Simulation summary

compound, method, remark, result
cubic SrSe(100) with a cubic CaO(100) overlayer, r2SCAN+rVV10, -, work per unit area to separate the interface into two free surfaces 0.453 J/m2; d_min (film–substrate) 2.62 Å; interface dipole -0.613 eV
cubic PbSe(100) with a cubic SrSe(100) overlayer, r2SCAN+rVV10, -, work per unit area to separate the interface into two free surfaces 0.866 J/m2; d_min (film–substrate) 3.09 Å; interface dipole -0.766 eV
trigonal MgI2(0001) with a fcc Au(110) overlayer, r2SCAN+rVV10, this method failed a lab check: work of separation, work per unit area to separate the interface into two free surfaces 0.432 J/m2
orthorhombic ZnSiN2(100) with an orthorhombic AlGaN2(010) [wurtzite (10-10)] overlayer, r2SCAN+rVV10, -, work per unit area to separate the interface into two free surfaces 4.31 J/m2; d_min (film–substrate) 1.78 Å; interface dipole -0.391 eV